Calculated properties

compound	space group	case	theory	remark	energy of the pair relative to the two isolated defects [eV]
In8P2SnAs5	P2	middle pair	LDA	doubtful: it includes the strain energy of another functional's geometry	-0.048